{"compound": "monoclinic SrAlSbO5", "space_group": "C2/c", "method": "DFT-r2SCAN", "nearest-neighbour bond length d(Al–O) [Å]": 1.77, "nearest-neighbour bond length d(Sb–O) [Å]": 1.95, "nearest-neighbour bond length d(Sr–O) [Å]": 2.42}
{"compound": "cubic Ag2ZrAl", "space_group": "Fm-3m", "method": "DFT-r2SCAN", "ε2^inter(0.5 eV)": 1.5, "ε2^inter(0.75 eV)": 6.6, "ε2^inter(1 eV)": 13, "ε2^inter(1.25 eV)": 17, "ε2^inter(1.5 eV)": 19, "ε2^inter(2 eV)": 13}
{"compound": "orthorhombic Y2CuInTe4", "space_group": "Cmcm", "method": "r2SCAN+rVV10", "theoretical Eg (direct) [eV]": 0.89, "theoretical band gap including spin-orbit coupling [eV]": 0.44}
{"compound": "tetragonal RbCmS4", "space_group": "P4/nbm", "method": "r2SCAN+rVV10", "electric field gradient Vzz at Rb [×10²¹ V/m²]": -4.46, "ηQ(Rb)": 0.00, "magnitude of the Rb quadrupole coupling constant [MHz]": 14.4, "highest zero-field quadrupole resonance frequency of the Rb nuclei [MHz]": 7.20, "electric field gradient Vzz at S [×10²¹ V/m²]": 25.6, "ηQ(S)": 0.05}